| compound | symmetry | functional | B_0 [GPa] |
|---|---|---|---|
| BaSrSiSe₄ | P2₁/m | r²SCAN+rVV10 | 35 |
| YRu₃Si₂ | P6/mmm | r²SCAN | 195 |
| SrMg₂Ni | Cmcm | r²SCAN | 36 |
| Ca₂BiZrO₆ | R3 | r²SCAN | 130 |
| MgZr3C2 | P63/mmc | r²SCAN | 114 |
| Ag₅BS₄ | Pmmn | r²SCAN | 62 |
| Y₃Mg₃Rh₂Cu | P6̄2m | r²SCAN | 78 |
| Ti₄GaC₂Bi | P6̄m2 | r²SCAN | 135 |
| LiPt | P6̄m2 | r²SCAN | 126 |
| ScCo₄Sn₆ | I4̄2m | r²SCAN | 114 |
| Y₂WMoSi₂C | Cm | r²SCAN | 150 |
| Ca₃Rh | Pnma | r²SCAN | 32 |
| La4Sb2PN2 | C2/m | r²SCAN+rVV10 | 41 |
| WNi₂Pt₂ | C2/m | r²SCAN | 277 |
| CaAg₂Zn₂ | I4/mmm | r²SCAN | 64 |
| Ca₃Mn₂W₂O₁₂ | P1 | r²SCAN+U | 143 |